Simulation summary

Calculations on a film with its surfaces parallel to the (010) planes of LaCo<sub>2</sub>Zn<sub>5</sub> (about 7 Å thick (on the ordered crystal's own axes), with Ag for the outermost Zn) with TM yield an E<sub>vac</sub> − E<sub>F</sub> of 4.1 eV.
Calculations on cubic Co<sub>5</sub>Se<sub>8</sub>(001) (F-43m) (14.5 Å film) with r2SCAN-L yield an E<sub>vac</sub> − E<sub>F</sub> of 5.0 eV.
Calculations on a film with its surfaces parallel to the (100) planes of CaFe<sub>2</sub>SiP (about 8 Å thick, with Y for the outermost Ca) with HSE06 hybrid DFT (remark: doubtful: the cells may differ in a second way, such as a distortion that only some of them made, so their differences needn't come from the stated change) yield an E<sub>vac</sub> − E<sub>F</sub> of 4.0 eV.
Calculations on the (001) surface of PtPd2Cu (Cmcm) (9.6 Å film) with r2SCAN-L yield an E<sub>vac</sub> − E<sub>F</sub> of 5.2 eV.
Calculations on orthorhombic SrMgAg(001) (Pnma) (8.8 Å film) with r2SCAN+D4 yield an E<sub>vac</sub> − E<sub>F</sub> of 2.5 eV.
Calculations on orthorhombic Pt<sub>6</sub>Ni<sub>5</sub>P(001) (Immm) (11.5 Å film) with HSE06 hybrid DFT (remark: doubtful: the run may have ended in a false, metastable or unconverged electronic or spin state) yield an E<sub>vac</sub> − E<sub>F</sub> of 4.9 eV.
Calculations on cubic VMo<sub>3</sub>(110) (Fm-3m) (4.4 Å film) with HSE06 hybrid DFT yield an E<sub>vac</sub> − E<sub>F</sub> of 4.5 eV.
Calculations on tetragonal GdPt<sub>2</sub>Si<sub>2</sub>(100) (P4/nmm) (8.3 Å film) with DFT (PBEsol) yield an E<sub>vac</sub> − E<sub>F</sub> of 4.3 eV.
Calculations on tetragonal Ba<sub>5</sub>Ga(110) (P4/mmm) (11.7 Å film) with DFT-LDA yield an E<sub>vac</sub> − E<sub>F</sub> of 1.1 eV.
Calculations on hexagonal TiS(11-20) (P6<sub>3</sub>/mmc) (8.0 Å film) with mBEEF yield an E<sub>vac</sub> − E<sub>F</sub> of 3.8 eV.
With DFT-LDA, we obtain for tetragonal Ti<sub>2</sub>RuB<sub>2</sub>(100) (P4/mbm) (11.6 Å film) an E<sub>vac</sub> − E<sub>F</sub> of 4.1 eV.
Calculations on orthorhombic ordered Mg<sub>0.75</sub>Zn<sub>0.25</sub>Ga(100) (Immm) (6.0 Å film) with HSE06 hybrid DFT yield an E<sub>vac</sub> − E<sub>F</sub> of 3.3 eV.
Calculations on rhombohedral Ti<sub>3</sub>AgS<sub>6</sub>(11-20) (R-3) (5.8 Å film) with DFT (PBEsol) yield an E<sub>vac</sub> − E<sub>F</sub> of 5.1 eV.
Calculations on a neutral I-site vacancy (V<sub>I</sub>) in a sheet of Mg<sub>2</sub>MnI<sub>6</sub> (36-atom cell) with vdW-DF-C09 yield an E<sub>vac</sub> − E<sub>F</sub> of 3.7 eV.
With DFT (PBEsol), we obtain for orthorhombic Au<sub>6</sub>Cu<sub>5</sub>(001) (Immm) (5.9 Å film) (remark: doubtful) an E<sub>vac</sub> − E<sub>F</sub> of 5.1 eV.
Calculations on tetragonal LaCuCoP<sub>2</sub>(100) (I-4m2) (3.9 Å film) with DFT (PBEsol) yield an E<sub>vac</sub> − E<sub>F</sub> of 4.1 eV.